Simulation summary

crystal; method; equilibrium charge state at midgap [e]
Zr_Se in free-standing monolayer 2H-WSe2; r2SCAN+rVV10; 0.00